Hf₂Rh₃Pt₃ in Pmmm by r2SCAN meta-GGA → colour CIELAB (L*) 75, colour CIELAB (a*) 3, colour CIELAB (b*) -8, colour CIELAB (C*) 9
TaNiIrGa in I4̄m2 by r2SCAN meta-GGA → colour CIELAB (L*) 80, colour CIELAB (a*) -1, colour CIELAB (b*) 5, colour CIELAB (C*) 5
La₃Au₂In₃ in P6̄2m by r2SCAN meta-GGA → colour CIELAB (L*) 80, colour CIELAB (a*) 0.00, colour CIELAB (b*) 10, colour CIELAB (C*) 10
Hf₂Ni₇ in C2/m by r2SCAN meta-GGA → colour CIELAB (L*) 81, colour CIELAB (a*) 1, colour CIELAB (b*) 6, colour CIELAB (C*) 6
Pd₂Ag₃ in P4/mmm by r2SCAN meta-GGA → colour CIELAB (L*) 82, colour CIELAB (a*) 1, colour CIELAB (b*) 5, colour CIELAB (C*) 5
Ni2IrSe6 in C2/m by r2SCAN+rVV10 → colour CIELAB (L*) 80, colour CIELAB (a*) 0.00, colour CIELAB (b*) 8, colour CIELAB (C*) 8
YScAuIn in F4̄3m by r2SCAN meta-GGA → colour CIELAB (L*) 71, colour CIELAB (a*) 1, colour CIELAB (b*) -2, colour CIELAB (C*) 2
YAgAl₃ in I4̄m2 by r2SCAN meta-GGA → colour CIELAB (L*) 79, colour CIELAB (a*) 0.00, colour CIELAB (b*) 0.00, colour CIELAB (C*) 0.00
Y2SnGe2 in Cmmm by r2SCAN meta-GGA → colour CIELAB (L*) 78, colour CIELAB (a*) 0.00, colour CIELAB (b*) 3, colour CIELAB (C*) 3
CaMgCu in P6̄2m by r2SCAN meta-GGA → colour CIELAB (L*) 89, colour CIELAB (a*) 0.00, colour CIELAB (b*) 9, colour CIELAB (C*) 9
YCuSbO in P4/nmm by r2SCAN meta-GGA → colour CIELAB (L*) 48, colour CIELAB (a*) 7, colour CIELAB (b*) -21, colour CIELAB (C*) 22
Y2PtZn in Fm-3m by r2SCAN meta-GGA → colour CIELAB (L*) 68, colour CIELAB (a*) 13, colour CIELAB (b*) 11, colour CIELAB (C*) 17